First-principles data

crystal, symmetry, case, functional, remark, result
Sr3IrN3, P63/m, "neutral Sr vacancy, 28-atom cell, from the pure elements", DFT-HSE06, doubtful: it includes the strain energy of another functional's geometry, formation energy 2.5 eV
orthorhombic ordered W₀.₅Mo₀.₅Ru₂Ir, "Amm2, no. 38", "V_{Ir}⁰ center, 32 atoms/cell", OFR2, -, density of states within about 0.4 eV of the Fermi energy 0.785 states/eV per atom
triclinic ordered In₀.₈Ga₀.₂P₀.₄As₀.₆, "P1, no. 1", "V_{As}⁰ center (site 3 of 3), 30 atoms/cell", DFT-HSE06, -, calculated widest band gap in the vicinity of the Fermi level 0.613 eV; calculated energy gap between occupied and unoccupied states 0.000 eV
tetragonal MnPt₈, "I4/mmm, no. 139", "Co_{Pt} center (next to 1 Mn and 11 Pt), sublattice concentration 1/24", DFT-r2SCAN, -, unit-cell parameter a 8.310 Å; cell length c 3.920 Å; average of the 12 shortest interatomic distances from the doping site 2.746 Å; relative change in mean atomic volume -0.649 %
Co₂PtNi₂, -, "slab model of the (101̄1) surface, roughly 9 angstroms thick, using the ordered phase's crystallographic axes", DFT-HSE06, -, calculated E_gap 0.0 eV
Rh5AgIn4, P4/mmm, -, DFT-r2SCAN, -, volume per atom 16 Å3/atom
trigonal In₆As₅P, "P31m, no. 157", -, DFT-r2SCAN, -, "Hill shear modulus 29.48 GPa; Young's modulus E in the Hill approximation 75.85 GPa; energy of mixing ΔE_mix (reference states: InP and InAs, both in space group P63mc) 1.651 meV atom⁻¹; Hill-averaged Poisson ratio 0.286; calculated Vickers hardness (empirical relation) 4.452 GPa; isotropic aggregate VP 4.267 km s⁻¹"
tetragonal MnCo₂Al₃, "P4/mmm, no. 123", "(110) facet, thickness t = 8.0 Å", DFT (LDA), -, net magnetic moment μ 0.4 μ_B/atom
VO₂(R), -, -, HISS, -, maximum local spin moment 0.878 μB
trigonal TbAl₂Ge₂, "P3̄m1, no. 164", "(112̄0) facet, thickness t = 4.2 Å", DFT-r2SCAN, -, net magnetic moment μ 1.2 μ_B/atom
rock-salt InTe, -, "Zr_{In} center, sublattice concentration 1/16", DFT-HSE06, doubtful: it includes the strain energy of another functional's geometry, ΔE_sub -1.2 eV
Sc2TiPt9, P4/mmm, "neutral Pt vacancy (site 3 of 4), 24-atom cell", LAK, -, density of states within about 0.4 eV of the Fermi energy 0.505 states/eV per atom
Sr3HfNb2O9, P4/mmm, "neutral Sr vacancy (site 1 of 2), 30-atom cell, from the pure elements", DFT-HSE06, doubtful: it includes the strain energy of another functional's geometry, formation energy 1.9 eV
tetragonal Nb₂Si, "I4/mcm, no. 140", "(101) facet, thickness t = 7.8 Å", r²SCAN+SOC, doubtful: it includes the strain energy of another functional's geometry, γ_surf 2.5 J/m2
SrCoO6At, P312, "(11-20) surface, 5.2 Å film", SCAN, doubtful: it includes the strain energy of another functional's geometry, γ_surf 0.8 J/m2
GaSF, Pnnm, -, LDA+SOC, -, calculated widest band gap in the vicinity of the Fermi level 2.979 eV; calculated energy gap between occupied and unoccupied states 2.979 eV
Rb2Cu2STe, Amm2, "N substituting for S, 1 in 6", r²SCAN+D3(BJ)-ATM, -, M_tot per cell 1 μB; maximum local spin moment 0.496 μB
orthorhombic Ni₃Pd₃AgBi, "Amm2, no. 38", -, DFT-PBEsol, -, net magnetic moment μ 0.1 μ_B/atom
In7GaSe8, -, sheet, sX-LDA, doubtful, E_vac − E_VBM 6.5 eV
monoclinic CoTeBr, "Cm, no. 8", "V_{Co}⁰ center, 36 atoms/cell", B3PW91, "doubtful: the run may have ended in a false, metastable or unconverged electronic or spin state", calculated widest band gap in the vicinity of the Fermi level 1.131 eV; calculated energy gap between occupied and unoccupied states 1.131 eV; maximum local spin moment 0.395 μB
LaSeCl, Pnma, "(100) surface, 11.3 Å film", DFT-PBEsol, -, E_vac − E_VBM 5.7 eV
orthorhombic TiWMo₄Cr₂C₈, "Fmm2, no. 42", -, MACE-MPA-0 (machine-learned potential), -, "Hill shear modulus 141.5 GPa; Young's modulus E in the Hill approximation 372.4 GPa; highest Γ-point phonon frequency of the simulation cell 619.8 cm⁻¹; energy of mixing ΔE_mix (reference states: WMo₂CrC₄ and TiMo₂CrC₄, both in space group Pmm2) -0.634 meV atom⁻¹; Hill-averaged Poisson ratio 0.316; isotropic aggregate VP 7.840 km s⁻¹"
monoclinic AuAsTe, "C2/m, no. 12", "(100) facet, thickness t = 17.7 Å", DFT-r2SCAN, doubtful, density of states within about 0.2 eV of the Fermi energy 0.326 states/eV per atom
InAsS₃, -, "As_{S}⁰ center (next to 2 As and 1 In) in a sheet, 20 atoms/cell", DFT-PBEsol, doubtful, E_vac − EF 5.6 eV
rhombohedral Zn₃Al₂Se₆, "R3, no. 146", -, DFT-HSE06, -, enthalpy of formation -0.9 eV/atom
cubic TiPtCuAl, "F4̄3m, no. 216", "(110) facet, thickness t = 10.8 Å", mTASK, -, E_vac − EF 3.9 eV
rhombohedral Ge₂MnTe₄, "R3̄m, no. 166", "Sn_{Mn} center, sublattice concentration 1/4", DFT (LDA), -, density of states within about 0.4 eV of the Fermi energy 0.400 states/eV per atom; spin polarisation of the electronic states near the Fermi level 27.30 %; M_tot per cell 9.789 μB; maximum local spin moment 3.915 μB
La4N2O, R-3m, "(11-20) surface, 3.6 Å film", DFT-HSE06, -, calculated E_gap 0.0 eV
tetragonal Mg₆LaCu₂, "P4/mmm, no. 123", "Mg_{La}⁰ center, 72-atom cell, μi = μi(pure element)", DFT-r2SCAN, -, formation energy 1.5 eV
hexagonal Ti₆CuTe₂, "P6̄2m, no. 189", -, r²SCAN+SOC, -, calculated E_gap 0.0 eV
monoclinic PbAl₂TiO₆, "C2/c, no. 15", "(001) facet, thickness t = 5.5 Å", DFT-PBEsol, -, E_vac − E_VBM 6.1 eV
tetragonal Sc₂In₃, "P4/m, no. 83", -, SevenNet-0 (machine-learned potential), -, elastic stiffness c44 22.97 GPa; Hill-averaged Poisson ratio 0.399; isotropic aggregate VP 3.683 km s⁻¹; polycrystalline transverse sound velocity 1.509 km s⁻¹; elastic-constant Debye temperature TD 178.8 K